{"formula": "GeSiO4", "sg": "P21", "case": "(001) surface, 21.4 Å film", "xc": "LDA", "remark": "doubtful: it includes the strain energy of another functional's geometry", "surface energy [J/m2]": 1.72}
{"formula": "InCuNi", "sg": "P3m1", "xc": "PET-OMat-S (machine-learned potential)", "elastic constant C11 [GPa]": 188.9, "elastic constant C12 [GPa]": 105.8, "elastic constant C13 [GPa]": 78.66, "elastic constant C33 [GPa]": 199.1, "elastic constant C44 [GPa]": 15.87}
{"formula": "CdZnSSe", "sg": "P3m1", "case": "(11-20) surface, 8.2 Å film", "xc": "PBE", "surface energy [J/m2]": 0.17}
{"formula": "AgTe3", "sg": "Im-3m", "xc": "r²SCAN", "remark": "doubtful: it includes the strain energy of another functional's geometry", "energy of formation [eV/atom]": -0.03}